Crystal	Case	Theory	Remark	Bader charge of the Ti atom [e]	Total Bader charge of the ligands [e]	Δz of the Ti atom (positive outward) [Å]	Shortest Ti–surface bond length [Å]	Remaining surface coordination of the Ti atom, ligands excluded
bare r-TiO$_{2}$(110) (r = rutile)	top Ti atom (originally bonded to 5 O) carrying 4 SCH3 (the surface has 4 H on its O atoms), 1.15 nm² cell	r2SCAN+rVV10	a state may be metastable; sensitive to the slab's thickness	1.96	-1.71	2.65	2.05	3